Computed values

the gas-phase dissociative electron attachment e⁻ + AsHMe → AsH⁻ + CH3 was studied in ωB97M-V//ωB97X-D3(BJ) (remark: not checked against measurements), where its thermochemical onset at 0 K equals 1.47 eV.
Within r2SCAN-D4//ωB97X-D3(BJ), the gas-phase ion-pair formation e⁻ + Zr(OEt) → Zr⁺ + OEt⁻ + e⁻ (remark: not checked against measurements; an atom's spin-orbit lowering may be too small) is found to have a thermochemical onset at 0 K of 9.54 eV.
Within PBE0-D3(BJ)//ωB97X-D3(BJ), the gas-phase dissociative electron attachment e⁻ + AlHEt2 → AlEt2 + H⁻ (remark: not checked against measurements) is found to have a thermochemical onset at 0 K of 2.80 eV.
Within ωB97M-V//ωB97X-D3(BJ), the gas-phase dissociative ionization e⁻ + Ir(CO)3(NO) → Ir(CO)2(NO) + CO⁺ + 2 e⁻ (remark: not checked against measurements) is found to have a thermochemical onset at 0 K of 15.45 eV.
Within B2GP-PLYP-D3(BJ)//ωB97X-D3(BJ), the gas-phase dissociative electron attachment e⁻ + n-C4F9 → 1-C4F8⁻ + F (parent molecule: nonafluorobutyl radical) (remark: not checked against measurements) is found to have a thermochemical onset at 0 K of 2.02 eV.
Cl⁺ fragment ion production via e⁻ + GeCl(NH2)2 → Ge(NH2)2 + Cl⁺ + 2e⁻ in the gas phase was studied in B2GP-PLYP-D3(BJ)//ωB97X-D3(BJ) (remark: not checked against measurements), where its thermochemical onset at 0 K equals 14.88 eV.
Within B2GP-PLYP-D3(BJ)//ωB97X-D3(BJ), dissociative ionization of gaseous CH2FCH2 by electron impact to give CH2F + CH2⁺ + 2 e⁻ (parent molecule: 2-fluoroethyl radical) (remark: not checked against measurements) is found to have a thermochemical onset at 0 K of 14.48 eV.
Within CCSD(T)//ωB97X-D3(BJ), the gas-phase dissociative electron attachment e⁻ + SbCl2(OMe) → SbCl(OMe)⁻ + Cl (remark: not checked against measurements) is found to have a thermochemical onset at 0 K of 2.02 eV.
Within ωB97M-V//ωB97X-D3(BJ), the gas-phase dissociative ionization e⁻ + InCl3(PMe3) → InCl2(PMe3)⁺ + Cl + 2 e⁻ (remark: not checked against measurements) is found to have a thermochemical onset at 0 K of 10.39 eV.
the gas-phase dissociative electron attachment e⁻ + SbH2Cl → SbHCl + H⁻ was studied in r2SCAN-D4//ωB97X-D3(BJ) (remark: not checked against measurements), where its thermochemical onset at 0 K equals 1.94 eV.
the CH2Br + Br⁻ channel of DEA to gaseous CH2Br2 was studied in r2SCAN-D4//ωB97X-D3(BJ) (remark: not checked against measurements), where its thermochemical onset at 0 K equals -0.71 eV.
the gas-phase ion-pair formation e⁻ + PH2(NHtBu) → PH2⁻ + NHtBu⁺ (rearranged) + e⁻ was studied in B2GP-PLYP-D3(BJ)//ωB97X-D3(BJ) (remark: not checked against measurements), where its thermochemical onset at 0 K equals 6.82 eV.
the gas-phase dissociative ionization e⁻ + SnMe3(NHtBu) → SnMe3⁺ + NHtBu + 2 e⁻ was studied in PBE0-D3(BJ)//ωB97X-D3(BJ) (remark: not checked against measurements), where its thermochemical onset at 0 K equals 9.21 eV.
the PbCl + Cl⁻ channel of DEA to gaseous PbCl2 was studied in B2GP-PLYP-D3(BJ)//ωB97X-D3(BJ) (remark: not checked against measurements), where its thermochemical onset at 0 K equals -0.13 eV.
H⁺ fragment ion production via e⁻ + SiH3(NH2) → SiH2(NH2) + H⁺ + 2e⁻ in the gas phase was studied in ωB97M-V//ωB97X-D3(BJ) (remark: not checked against measurements), where its thermochemical onset at 0 K equals 17.32 eV.
Within ωB97M-V//ωB97X-D3(BJ), the gas-phase ion-pair formation e⁻ + GeFCl → GeF⁺ + Cl⁻ + e⁻ (remark: not checked against measurements) is found to have a thermochemical onset at 0 K of 8.07 eV.